Simulation summary

Task: estimate the HSE06 hybrid DFT result for Pd4InGaAl4 (C2/m, #12) (at a pressure of 6 GPa).
Answer: N(E) within ~0.2 eV of E_F 0.208 states/eV per atom

Task: estimate the DFT-LDA result for Pd3Ag (Cmmm).
Answer: N(E) within ~0.2 eV of E_F 1.114 states/eV per atom and average Fermi velocity 3.397 10⁵ m/s

Q: What does PBEsol+DMFT give for Mg2Ni3As (R-3m, #166)?
A: The largest paramagnetic-state d-shell local moment at long times is 0.052 μ_B, the max. instantaneous d moment is 0.936 μ_B and the QP mass enhancement is 1.229.

Q: What does PET-OMAD-S (machine-learned potential) give for LaCuBN (P4/nmm, #129)?
A: The V/N is 13.4 Å³/atom.

Q: What does r2SCAN+SOC give for Mg4CuGa (I422, #97) (+3% (100) biaxial strain)?
A: The V/N is 19.3 Å³/atom.

Task: estimate the HISS+SOC result for Sr3CaMg2 (P4/mmm, #123).
Answer: calculated band gap E_g 0.00 eV

Q: What does GW (G0W0 from HSE06) give for K2SrMgP2 (P-4m2, #115)?
A: The calculated minimum direct band gap is 2.253 eV.

Q: What does DFT (PBEsol) give for MgP2O6 (P-31m)?
A: The static ε_r is 9.2.

Task: estimate the r2SCAN meta-GGA result for ScZrTi2P2 (I4mm, #107).
Answer: lowest optical phonon frequency at Γ (imaginary shown as negative) 169.1 1/cm

Task: estimate the r2SCAN+SOC result for Au4In7Sn (P-43m).
Answer: formation enthalpy -0.30 eV atom⁻¹

Task: estimate the PET-OMat-S (machine-learned potential) result for Ta6GaSb (Pm-3, #200).
Answer: formation enthalpy -0.09 eV atom⁻¹

Q: What does DFT (PBEsol) give for Rb2PdF3Br (Amm2, #38)?
A: The bulk modulus K is 18 GPa.

Q: What does r2SCAN+D3(BJ) give for LiAlS2O8 (C2/m, #12)?
A: The static ε_r is 8.5.

Task: estimate the PET-OMat-S (machine-learned potential) result for BaCaAu2 (P4/mmm, #123).
Answer: elastic stiffness constant C44 12.51 GPa, VRH Poisson's ratio 0.330, isotropic aggregate V_P 2.656 km s⁻¹, polycrystalline transverse sound velocity 1.339 km s⁻¹ and Debye temperature from elastic constants 146.5 K

Task: estimate the r2SCAN+SOC result for CaZrPt2Sn (I-4m2).
Answer: N(E) within ~0.2 eV of E_F 0.556 states/eV per atom

Task: estimate the r2SCAN meta-GGA result for Sc3SiSe2 (Immm, #71).
Answer: N(E) within ~0.4 eV of E_F 0.347 states/eV per atom

Task: estimate the HSE12 result for SrCaAuZn (Amm2).
Answer: calculated band gap E_g 0.00 eV

Task: estimate the PET-OMat-S (machine-learned potential) result for Ti2ZnN (R-3m).
Answer: shear modulus (VRH average) 81.93 GPa, VRH Young's modulus 201.3 GPa, elastic stiffness constant C11 267.3 GPa, elastic stiffness constant C12 54.25 GPa, elastic stiffness constant C13 67.21 GPa and elastic stiffness constant C33 205.9 GPa

Task: estimate the DFT-LDA result for rock-salt ScS (Fm-3m) (+3.6% uniaxial strain along [110]) (remark: without LO-TO splitting).
Answer: ω_max(Γ) 345 1/cm

Task: estimate the SG4 result for TiNbW2N4 (Amm2, #38).
Answer: N(E) within ~0.2 eV of E_F 0.281 states/eV per atom

Q: What does r2SCAN meta-GGA give for ZrPtPd2 (P4/mmm, #123)?
A: The basal-plane ρλ is 40.49 10⁻¹⁶ Ω m² and the ρλ along the c-axis is 51.10 10⁻¹⁶ Ω m².

Task: estimate the r2SCAN meta-GGA result for Mg4ZnS2Se3 (Imm2, #44) (-1.5% (001) biaxial strain).
Answer: static ε_r 7.0

Task: estimate the optB88-vdW result for InSn (P4/mmm, #123) (at a pressure of 4 GPa).
Answer: lowest optical phonon frequency at Γ (imaginary shown as negative) 25.14 1/cm

Task: estimate the HSE12s result for ScMgAlO4 (R3m, #160).
Answer: calculated minimum direct band gap 6.476 eV